DFT results

crystal  space group  method  ΔE(VB1–VB2) [eV]
C6H4CuNO2  #43  r2SCAN+rVV10  0.00
AsCdCeN  #129  r2SCAN  0.00